## Mo<sub>2</sub>S<sub>2</sub>SeTe in Cm, +2% biaxial strain in the (100) plane
r2SCAN+D3(BJ) results
longest distance from S to its first shell of neighbours: 2.437 Å
strain normal to the (100) plane: -1.211 %

## SeS in P1, +3% biaxial strain in the (010) plane
HSE06+D3 results
longest distance from S to its first shell of neighbours: 2.222 Å
strain normal to the (010) plane: -3.287 %

## HfSn<sub>2</sub>S<sub>5</sub>Se in Cm, -1.5% uniaxial strain along [001]
r2SCAN+D3(BJ) results
longest distance from S to its first shell of neighbours: 2.624 Å
mean transverse strain: 0.414 %

## anhydrite (CaSO<sub>4</sub>), +1.6% uniaxial strain along [100]
r2SCAN results
longest distance from S to its first shell of neighbours: 1.481 Å
mean transverse strain: -0.202 %

## CsPSSe<sub>2</sub> in Immm, +0.8% uniaxial strain along [100]
HSE06 results
longest distance from S to its first shell of neighbours: 2.140 Å
mean transverse strain: -0.109 %

## alpha-SnS in Pnma
r2SCAN results
longest distance from S to its first shell of neighbours: 2.641 Å

## Ag<sub>2</sub>CdSnSTe<sub>3</sub> in Cm, -1% uniaxial strain along [010]
r2SCAN results
longest distance from S to its first shell of neighbours: 2.601 Å
mean transverse strain: 0.355 %

## TiPt<sub>2</sub>S<sub>3</sub>Se<sub>3</sub> in Cm, -2.25% biaxial strain in the (001) plane
r2SCAN+D3(BJ) results
longest distance from S to its first shell of neighbours: 2.501 Å
strain normal to the (001) plane: 2.447 %

## BaScLiSSe2 in Cmcm
r2SCAN results
longest distance from S to its first shell of neighbours: 2.636 Å

## NiGa2S4 in C2/m, -4.5% uniaxial strain along [010]
rVV10 results
longest distance from S to its first shell of neighbours: 2.425 Å
mean transverse strain: 1.037 %